OH-terminated amorphous SiO2 (4.1 OH/nm²), reaction O-H* + O-GaEt2* → (O)2GaEt* + C2H6 (later ligand exchange; following O-H* + GaEt3 → O-GaEt2* + C2H6; the grafted Ga is bonded to one O and one OH of the surface), 1.45 nm² surface cell; ωB97M-V//r2SCAN+rVV10 with a CCSD(T) cluster correction (remark: r2SCAN+rVV10 missed its lab check on barriers; one patch of a glass that a learned potential made); E_act: 1.23 eV; ΔE‡_rev (adsorbed products): 1.78 eV
(2×1) Si(100) with H on every dimer atom, one each, etch step (*Si)2(*SiH)SiCl + HCl(g) → (*Si)(*SiH)SiCl2 + *SiH (HCl breaking the Si-Si back bond), 1.18 nm² surface cell; RPBE//r2SCAN+rVV10 (remark: r2SCAN+rVV10 missed its lab check on barriers; other bonds change too); intrinsic barrier from the adsorbed state: 1.67 eV; E_TS relative to the separated reactants: 1.77 eV; E_b,rev: 1.36 eV; effective barrier, defined as the largest rise from any state to a later state: 1.81 eV